As7Cd4P (space group P1, triclinic) was studied in SevenNet-l3i5 (machine-learned potential), where its ΔHf equals -0.08 eV atom⁻¹.
C6NbTa2Ti5 (space group Amm2, orthorhombic) was studied in MS0 (remark: doubtful: it includes the strain energy of another functional's geometry), where its ΔHf equals -0.73 eV atom⁻¹.
Within LDA, MgLaSn (space group P4/nmm) (remark: doubtful: it includes the strain energy of another functional's geometry) is found to have a ΔHf of -0.59 eV atom⁻¹.
Within SevenNet-0 (machine-learned potential), cubic CoSe2 (space group Pa-3, cubic) is found to have a ΔHf of -0.29 eV atom⁻¹. Experiment gives it a formation enthalpy of -105.5 kJ/mol, or -0.3645 eV/atom (298.15 K, selected mean of calorimetric and electrochemical cell values).